Computed values

## (110) BC8 germanium surface, 4.9 Å thick hydrogen-passivated film
DFT (LDA) results
γ (relative to bulk and molecular H2): 0.256 J m⁻²

## (11-20) SnSi5 surface in #156, 7.9 Å thick hydrogen-passivated film
PET-OMat-S (machine-learned potential) results
γ (relative to bulk and molecular H2): 0.017 J m⁻²